formula  case  method  remark  ²⁹Si isotropic hf coupling (A$_{xx}$ + A$_{yy}$ + A$_{zz}$)/3 [MHz]  axial component b of the ²⁹Si hyperfine tensor (A∥ = a + 2b) [MHz]
silicon  $\mathrm{Y_{i}}$ defect, charge +1, spin 1, about C3v symmetry, nucleus: Si with 4 Si at 2.35 to 2.36 Å, 5.99 Å from the atom with the most spin, mean of 3 alike  PBEsol on HSE06 geometries  the ground state is unsure; the isotropic part lacks core polarization  -11.2  -0.19